First-principles data

HSE06 (partly with r²SCAN force constants) + T-matrix and Boltzmann transport predicts that Br on As's site in zinc-blende GaAs (charge +2, no free-carrier scattering, 1e20 defects/cm³) (remark: the same calculation in r2SCAN missed its lab check on dopants that give free carriers; the defect's scattering is probably a little low) has a mean phonon-defect scattering rate from the force-constant change alone (0.5 THz) of 0.055 ns⁻¹, a mean phonon-defect scattering rate from the force-constant change alone (1 THz) of 1.1 ns⁻¹, a mean phonon-defect scattering rate from the force-constant change alone (1.5 THz) of 9.7 ns⁻¹, a mean phonon-defect scattering rate from the force-constant change alone (2 THz) of 44 ns⁻¹, a mean phonon-defect scattering rate from the force-constant change alone (3 THz) of 64 ns⁻¹ and a mean phonon-defect scattering rate from the force-constant change alone (4 THz) of 97 ns⁻¹.
HSE06 (partly with r²SCAN force constants) + T-matrix and Boltzmann transport predicts that Ta on Si's site in beta-Si3N4 (P63/m) (charge +1, no free-carrier scattering, 1e20 defects/cm³) (remark: the same calculation in r2SCAN missed its lab check on dopants that give free carriers; the defect's scattering is probably a little low; this method makes the pure crystal's conductivity far too high) has a mean phonon-defect scattering rate from the force-constant change alone (2 THz) of 0.86 ns⁻¹, a mean phonon-defect scattering rate from the force-constant change alone (3 THz) of 11 ns⁻¹, a mean phonon-defect scattering rate from the force-constant change alone (4 THz) of 17 ns⁻¹, a mean phonon-defect scattering rate from the force-constant change alone (6 THz) of 97 ns⁻¹, a mean phonon-defect scattering rate from the force-constant change alone (8 THz) of 95 ns⁻¹ and a mean phonon-defect scattering rate from the force-constant change alone (12 THz) of 74 ns⁻¹.
PBEsol (partly with r²SCAN force constants) + T-matrix and Boltzmann transport gives a tantalum atom occupying a silicon lattice site (Ta_Si) in 3C-SiC (F4̄3m) (q = +1, defect density 1×10²⁰ cm⁻³, without phonon-carrier scattering) (remark: the same calculation in r2SCAN missed its lab check on dopants that give free carriers; the defect's scattering is probably a little low; from a small supercell, whose images affect the defect strongly) a mean phonon-defect scattering rate from the force-constant change alone (2 THz) of 0.20 ns⁻¹, a mean phonon-defect scattering rate from the force-constant change alone (3 THz) of 1.1 ns⁻¹, a mean phonon-defect scattering rate from the force-constant change alone (4 THz) of 3.7 ns⁻¹, a mean phonon-defect scattering rate from the force-constant change alone (6 THz) of 26 ns⁻¹, a mean phonon-defect scattering rate from the force-constant change alone (8 THz) of 75 ns⁻¹ and a mean phonon-defect scattering rate from the force-constant change alone (12 THz) of 28 ns⁻¹.
HSE06 (partly with r²SCAN force constants) + T-matrix and Boltzmann transport gives interstitial lithium (Liᵢ) in alpha-BeO (q = +1, defect density 1×10²⁰ cm⁻³, without phonon-carrier scattering) (remark: the same calculation in r2SCAN missed its lab check on dopants that give free carriers; the defect's scattering is probably a little low) a mean phonon-defect scattering rate from the force-constant change alone (3 THz) of 0.073 ns⁻¹, a mean phonon-defect scattering rate from the force-constant change alone (4 THz) of 0.25 ns⁻¹, a mean phonon-defect scattering rate from the force-constant change alone (6 THz) of 1.4 ns⁻¹, a mean phonon-defect scattering rate from the force-constant change alone (8 THz) of 4.6 ns⁻¹, a mean phonon-defect scattering rate from the force-constant change alone (12 THz) of 47 ns⁻¹ and a mean phonon-defect scattering rate from the force-constant change alone (16 THz) of 90 ns⁻¹.
HSE06 (partly with r²SCAN force constants) + T-matrix and Boltzmann transport gives Sn on Ge's site in diamond-cubic Ge (Fd-3m) (neutral, 1e20 defects/cm³) (remark: the same calculation in r2SCAN missed its lab check) a mean phonon-defect scattering rate from the force-constant change alone (0.5 THz) of 0.0017 ns⁻¹, a mean phonon-defect scattering rate from the force-constant change alone (1 THz) of 0.029 ns⁻¹, a mean phonon-defect scattering rate from the force-constant change alone (1.5 THz) of 0.26 ns⁻¹, a mean phonon-defect scattering rate from the force-constant change alone (2 THz) of 5.6 ns⁻¹, a mean phonon-defect scattering rate from the force-constant change alone (3 THz) of 9.2 ns⁻¹ and a mean phonon-defect scattering rate from the force-constant change alone (4 THz) of 3.0 ns⁻¹.
PBEsol (partly with r²SCAN force constants) + T-matrix and Boltzmann transport gives an antimony atom occupying a germanium lattice site (Sb_Ge) in rutile GeO₂ (P4₂/mnm) (q = +1, defect density 1×10²⁰ cm⁻³, without phonon-carrier scattering) (remark: the same calculation in r2SCAN missed its lab check on dopants that give free carriers; the defect's scattering is probably a little low) a mean phonon-defect scattering rate from the force-constant change alone (1.5 THz) of 0.081 ns⁻¹, a mean phonon-defect scattering rate from the force-constant change alone (2 THz) of 0.21 ns⁻¹, a mean phonon-defect scattering rate from the force-constant change alone (3 THz) of 1.1 ns⁻¹, a mean phonon-defect scattering rate from the force-constant change alone (4 THz) of 5.2 ns⁻¹, a mean phonon-defect scattering rate from the force-constant change alone (6 THz) of 16 ns⁻¹ and a mean phonon-defect scattering rate from the force-constant change alone (8 THz) of 26 ns⁻¹.
HSE06 (partly with r²SCAN force constants) + T-matrix and Boltzmann transport gives interstitial Fe in wurtzite AlN (P63mc) (charge +2, no free-carrier scattering, 1e20 defects/cm³) (remark: the same calculation in r2SCAN missed its lab check on dopants that give free carriers; the defect's scattering is probably a little low) a mean phonon-defect scattering rate from the force-constant change alone (2 THz) of 0.20 ns⁻¹, a mean phonon-defect scattering rate from the force-constant change alone (3 THz) of 1.0 ns⁻¹, a mean phonon-defect scattering rate from the force-constant change alone (4 THz) of 3.0 ns⁻¹, a mean phonon-defect scattering rate from the force-constant change alone (6 THz) of 30 ns⁻¹, a mean phonon-defect scattering rate from the force-constant change alone (8 THz) of 98 ns⁻¹ and a mean phonon-defect scattering rate from the force-constant change alone (12 THz) of 110 ns⁻¹.
PBEsol (partly with r²SCAN force constants) + T-matrix and Boltzmann transport predicts that interstitial N in diamond cubic Si (Fd-3m) (charge +1, no free-carrier scattering, 1e20 defects/cm³) (remark: the same calculation in r2SCAN missed its lab check on dopants that give free carriers; from a small supercell, whose images affect the defect strongly; rough, as an atom is too loosely held to be harmonic) has a mean phonon-defect scattering rate from the force-constant change alone (1 THz) of 1.1 ns⁻¹, a mean phonon-defect scattering rate from the force-constant change alone (1.5 THz) of 18 ns⁻¹, a mean phonon-defect scattering rate from the force-constant change alone (2 THz) of 240 ns⁻¹, a mean phonon-defect scattering rate from the force-constant change alone (3 THz) of 83 ns⁻¹, a mean phonon-defect scattering rate from the force-constant change alone (4 THz) of 92 ns⁻¹ and a mean phonon-defect scattering rate from the force-constant change alone (6 THz) of 97 ns⁻¹.
r²SCAN + T-matrix and Boltzmann transport predicts that substitutional rhenium (Re_C) in C (Fd3̄m) (q = -1, defect density 1×10²⁰ cm⁻³, without phonon-carrier scattering) (remark: this method missed its lab check on dopants that give free carriers) has a mean phonon-defect scattering rate from the force-constant change alone (4 THz) of 0.23 ns⁻¹, a mean phonon-defect scattering rate from the force-constant change alone (6 THz) of 1.2 ns⁻¹, a mean phonon-defect scattering rate from the force-constant change alone (8 THz) of 4.0 ns⁻¹, a mean phonon-defect scattering rate from the force-constant change alone (12 THz) of 34 ns⁻¹, a mean phonon-defect scattering rate from the force-constant change alone (16 THz) of 200 ns⁻¹ and a mean phonon-defect scattering rate from the force-constant change alone (24 THz) of 110 ns⁻¹.
r²SCAN + T-matrix and Boltzmann transport gives interstitial boron (Bᵢ) in zinc-blende AlAs (q = +1, defect density 1×10²⁰ cm⁻³, without phonon-carrier scattering) (remark: this method missed its lab check on dopants that give free carriers; the defect's scattering is probably a little low) a mean phonon-defect scattering rate from the force-constant change alone (0.5 THz) of 0.063 ns⁻¹, a mean phonon-defect scattering rate from the force-constant change alone (1 THz) of 1.6 ns⁻¹, a mean phonon-defect scattering rate from the force-constant change alone (1.5 THz) of 25 ns⁻¹, a mean phonon-defect scattering rate from the force-constant change alone (2 THz) of 160 ns⁻¹, a mean phonon-defect scattering rate from the force-constant change alone (3 THz) of 67 ns⁻¹ and a mean phonon-defect scattering rate from the force-constant change alone (4 THz) of 57 ns⁻¹.
r²SCAN + T-matrix and Boltzmann transport gives interstitial hydrogen (Hᵢ) in hexagonal GaN (q = +1, defect density 1×10²⁰ cm⁻³, without phonon-carrier scattering) (remark: this method missed its lab check on dopants that give free carriers; the defect's scattering is probably a little low; rough, as an atom is too loosely held to be harmonic) a mean phonon-defect scattering rate from the force-constant change alone (1 THz) of 0.55 ns⁻¹, a mean phonon-defect scattering rate from the force-constant change alone (1.5 THz) of 3.9 ns⁻¹, a mean phonon-defect scattering rate from the force-constant change alone (2 THz) of 23 ns⁻¹, a mean phonon-defect scattering rate from the force-constant change alone (3 THz) of 180 ns⁻¹, a mean phonon-defect scattering rate from the force-constant change alone (4 THz) of 68 ns⁻¹ and a mean phonon-defect scattering rate from the force-constant change alone (6 THz) of 54 ns⁻¹.
HSE06 (partly with r²SCAN force constants) + T-matrix and Boltzmann transport predicts that a hydrogen atom occupying a phosphorus lattice site (H_P) in ZB InP (1E20 defects/cm3 of charge +2, H relaxes away from the ideal site, phonon scattering by carriers not included) (remark: the same calculation in r2SCAN missed its lab check on dopants that give free carriers; the defect's scattering is probably a little low) has a mean phonon-defect scattering rate from the force-constant change alone (0.5 THz) of 0.29 ns⁻¹, a mean phonon-defect scattering rate from the force-constant change alone (1 THz) of 10 ns⁻¹, a mean phonon-defect scattering rate from the force-constant change alone (1.5 THz) of 99 ns⁻¹, a mean phonon-defect scattering rate from the force-constant change alone (2 THz) of 75 ns⁻¹ and a mean phonon-defect scattering rate from the force-constant change alone (3 THz) of 87 ns⁻¹.